Task: estimate the DFT (PBEsol) result for BaAgZn2Ga (space group Imm2) (at 4 GPa).
Answer: volume 20.5 Å3/atom